First-principles data

Task: estimate the HSE06 result for O interstitial in amorphous Ga-Zn-O (Ga:Zn = 1:2) (site of a peroxide dumbbell at defect charge 0, one O lying 1.89 Å from Ga and 1.98 Å from Zn, its partner 1.96 and 1.98 Å from two Zn atoms) (remark: a learned potential made the glass; not checked against measurements, and a related check on crystals missed; a single hole may be bound too weakly; one site in one model).
Answer: (0/−1) defect level below the bottom of the conduction band 1.18 eV, (−1/−2) defect level below the bottom of the conduction band 1.49 eV, (0/−1) defect level above the top of the valence band 1.73 eV and (−1/−2) defect level above the top of the valence band 1.43 eV

Task: estimate the ωB97M-V//r2SCAN+rVV10 result for the reaction [C5H7O2]* + Hf(OtBu)4 → OtBu* + [C5H7O2]Hf(OtBu)3 (Hf(OtBu)4 = tetrakis(tert-butoxo)hafnium) at a full inhibitor layer of acetylacetone (enol) (bound by Hacac + NH2* → C5H7O2* + NH3; 3.4 per nm²) on amorphous Si3N4 with 4.3×10¹⁴ cm⁻² NH2 and 4.3×10¹⁴ cm⁻² NH (slab cell with a surface area of 1.16 nm²) (remark: not checked against measurements; crowded by its periodic images; from a constrained structure, not a true saddle; its edge-sharing tetrahedra may be unusually reactive; one patch of a glass that a learned potential made; the slab has a lower form).
Answer: activation barrier from the adsorbed state 6.98 eV

Task: estimate the r2SCAN+rVV10 result for single Co atom on freestanding 1T-ZrS2 monolayer with two S vacancies at nearest sites on opposite faces (at the transition state for crossing the sheet).
Answer: E_def of the sheet 0.33 eV

Q: What does B2GP-PLYP-D3(BJ)//ωB97X-D3(BJ) give for the appearance of I⁺ from gaseous C2F5I under electron impact (co-products: C2F5 + 2 e⁻) (parent molecule: pentafluoroiodoethane) (remark: this method's mean absolute error is over its lab check's limit)?
A: The thermochemical threshold at 0 K is 12.40 eV.